DD-RSH-CAM run on cristobalite-like GeSe2 in I-42d, no. 122, point defect Cl_{i} (remark: a lower state may be missing; this method missed its lab check) finished: transition level (+/−) above E_v = 1.65 eV, transition level (+/−) below E_c = 1.22 eV
ωB97M(2)//PBE0-D3(BJ) run on the gas-phase reaction Y(EtCp)3 → Y(EtCp)2 + EtCp (remark: not checked against measurements) finished: ΔH_diss(298 K) of the bond = 398.9 kJ/mol
transition-state theory on rev-vdW-DF2//r²SCAN+rVV10 run on bare (100) face of TiN, bis(cyclopentadienyl)ruthenium adsorbed on a full inhibitor layer of pyridine (bound by pyridine → C5H4N* + ½ H2; 4.5 per nm²), less one molecule per cell,, in-plane cell area 1.78 nm² (remark: not checked against measurements; with estimated vibrations) finished: Arrhenius desorption activation energy of the intact molecule at 250 °C = 0.39 eV, log10[k_des,mol (s⁻¹)] at 150 °C = 11.6, log10[k_des,mol (s⁻¹)] at 250 °C = 12.5
RPBE on rescaled r²SCAN geometries run on cubic NiAl in Pm-3m, no. 221, unsupported 2.23-nm-thick nanosheet with (110) faces, made, 11-layer slab at 300 K, current in the [001] direction (remark: not checked against measurements) finished: ballistic conductance per unit width at E − E_F = -0.2 eV = 26.9 G₀/nm, ballistic conductance per unit width at E − E_F = -0.1 eV = 26.3 G₀/nm, ballistic conductance per unit width at E − E_F = +0.1 eV = 26.2 G₀/nm, ballistic conductance per unit width at E − E_F = +0.2 eV = 25.1 G₀/nm
harmonic transition-state theory on rev-vdW-DF2 run on HCHO(a) → HCO(a) + H(a) on CoSi2(110)-Co/Si (remark: this method missed its lab check on barriers) finished: base-10 logarithm of the forward reaction rate constant in s⁻¹ at 200 °C = 5.3, base-10 logarithm of the forward reaction rate constant in s⁻¹ at 300 °C = 6.7, base-10 logarithm of the forward reaction rate constant in s⁻¹ at 400 °C = 7.7, log10 of the site-normalized backward rate constant in s⁻¹ at unit coverages, 300 °C = 11.2, log10 of the reaction probability per gas-surface collision at 300 °C = 0.0
HSE06 + Boltzmann transport with a constant mean free path run on LiCu2P2 in I4/mmm, r2SCAN structure (remark: the same calculation in r2SCAN missed its lab check) finished: 295 K ordinary Hall coeff. (low field, B along a, − for electrons, + for holes) = 2.67 ×10⁻¹⁰ m³/C, R_H (ordinary, B → 0, B ∥ c, T = 295 K, negative if electron-like) = 1.59 ×10⁻¹⁰ m³/C, orientation-averaged normal Hall coefficient at 295 K (low field, negative for n-type conduction) = 2.31 ×10⁻¹⁰ m³/C
DFT-r2SCAN run on amorphous In-Ga oxide (In:Ga = 1:2), Ga atom (bonded to 4 O; 2.80 Å from the defect) at interstitial H (charge +1; as a hydroxyl; nearest metals Ga at 2.3 Å, In at 2.5 Å, Ga at 2.7 Å, Ga at 2.8 Å and In at 3.1 Å) (remark: such values missed their lab check; a learned potential made the glass) finished: ⁷¹Ga NMR quadrupolar coupling parameter C_Q = 15.3 MHz, asymmetry parameter of the nuclear quadrupole interaction = 0.50
DFT-r2SCAN run on amorphous InGaZnO4 with a low mass density of 5.24 g cm⁻³, O atom (neighbours Zn at 1.93 Å (which has 3 O), Zn at 1.94 Å (4 O), Zn at 2.01 Å (4 O), In at 2.26 Å (6 O); 3.41 Å from the defect) at an O vacancy holding one H (charge -1; as H on metal; the missing O was bonded to 2 Ga and 1 Zn; nearest metals Ga at 1.8 Å, Ga at 1.9 Å, Zn at 2.4 Å, Zn at 3.1 Å and Zn at 3.3 Å) (remark: such values missed their lab check; a learned potential made the glass; metals trap two of the electrons, and in HSE06 such forms are almost never as stable as charge +1) finished: C_Q(¹⁷O) = 1.72 MHz, asymmetry parameter of the nuclear quadrupole interaction = 0.59
r²SCAN+rVV10//rev-vdW-DF2 run on reaction RuCl* → Ru* + Cl* on Ru/Si-terminated CsCl-type RuSi(110) (remark: this method puts whole depositions too far uphill) finished: reaction energy at infinite separation of the adsorbed species = 0.69 eV
ωB97X-D3(BJ) run on gaseous RhCl(OH)⁻, triplet, anion of: chloro(hydroxo)rhodium finished: ZPE = 0.344 eV
harmonic transition-state theory on r²SCAN+rVV10//rev-vdW-DF2 run on conversion of adsorbed Al(CH3)2 and adsorbed TiI4 into adsorbed Al(CH3)2I and adsorbed TiI3 on Al-terminated Al3Ti(110) (remark: the same calculation in rev-vdW-DF2 missed its lab check on barriers; may include the slab's own magnetism; the saddle is only one stage's, and another may be higher; DFT didn't follow the whole path; further bonds break past the saddle) finished: log10(k_f/s⁻¹) at 200 °C, per site at unit coverages = 9.9, log10(k_f/s⁻¹) at 300 °C, per site at unit coverages = 10.2, log10(k_f/s⁻¹) at 400 °C, per site at unit coverages = 10.5
DFT-r2SCAN run on amorphous In-Ga-Zn oxide (In:Ga:Zn = 1:3:2), Zn atom (bonded to 4 O; 3.77 Å from the defect) at an O vacancy holding one H (charge -1; as H on metal; the missing O was bonded to 2 In and 1 Ga; nearest metals Ga at 1.8 Å, In at 1.8 Å, In at 2.0 Å, Ga at 3.2 Å and Ga at 3.2 Å) (remark: not checked against measurements; a learned potential made the glass; it may ionize in a larger cell; metals trap two of the electrons, and in HSE06 such forms are almost never as stable as charge +1; without the cell's charged background, about 0.2 eV higher per unit of positive charge; with the core hole its sign may differ) finished: Zn 1s BE shift (initial state only) vs. mean Zn BE of the defect-free film = -0.32 eV, Zn 1s BE shift (initial state only, same atom, defective minus pristine) = -0.10 eV
r²SCAN+rVV10 run on polar orthorhombic (Pca21) Hf0.5Zr0.5O2 with Pb on 3.12% of the cation sites and compensating vacancies on 1.56% of the O sites, stress-free, one quasi-random Zr16Hf15PbO63 cell, uniform polarization reversal with oxygen crossing the cation planes, through Pbcm finished: average anion displacement relative to the cations = 0.680 Å, effective anion charge averaged over the switching path = -2.06 e
optB88-vdW//r²SCAN+rVV10 run on clean W(110), reaction Mo(PhEt)2 → C16H19Mo* + H* (by C-H scission; Mo(PhEt)2 = bis(ethylbenzene)molybdenum) at a full inhibitor layer of butanethiol (bound by BuSH → C4H9* + S* + ½ H2; 2.7 per nm²), less one molecule per cell,, in-plane cell area 1.48 nm² (remark: not checked against measurements; a structure isn't fully relaxed) finished: ΔE_TS (vs. separated reactants) = -0.88 eV, transition-state destabilization by the inhibitor (positive if raised), inhibited minus uninhibited surface at their respective best sites = 2.01 eV, adsorbed-product state energy with respect to the isolated reactants = -1.78 eV
ωB97M-V//r²SCAN+rVV10 run on CH4 on substrate-free monolayer h-BN, coverage 0.74 × 10¹⁴ cm⁻², molecular state (remark: not checked against measurements) finished: adsorbate binding energy E_b (more negative = stronger binding) = -0.15 eV
rev-vdW-DF2 run on Pt substitutional at the Mo site of freestanding single-layer 2H-MoTe2 (remark: a lower bound, as the guest's own compounds aren't counted; not checked against measurements) finished: ΔE_f, neutral charge state, Mo-rich, Pt supplied by fcc Pt = 2.14 eV, ΔE_f, neutral charge state, Te-rich, Pt supplied by fcc Pt = 1.61 eV